Calculated properties

3C-SiC, Pᵢ, q = +5, defect density 1×10²⁰ cm⁻³, RTA at 300 K, without phonon-carrier scattering; PBEsol (partly with r2SCAN force constants) + T-matrix and Boltzmann transport (remark: the same calculation in r2SCAN missed its lab check on dopants that give free carriers; the defect's scattering is probably a little low; may not be converged in the phonon mesh); phonon frequency (below which 50% of the heat is carried) 1.8 THz; phonon mean free path (below which 50% of the heat is carried) 2400 nm
zinc-blende GaAs (space group F-43m), interstitial O, charge -2, no free-carrier scattering, 1e20 defects/cm³, 300 K, relaxation-time approximation; r2SCAN + T-matrix and Boltzmann transport (remark: this method missed its lab check on dopants that give free carriers; the defect's scattering is probably a little low); phonon frequency (below which 50% of the heat is carried) 1.3 THz; phonon mean free path (below which 50% of the heat is carried) 280 nm